1. tetragonal ZrO2 (P4_2/nmc), P dopant on an O site (P_O), 1 out of 16: vdW-DF2 (remark: doubtful: it includes the strain energy of another functional's geometry) ΔE_sub 8.07 eV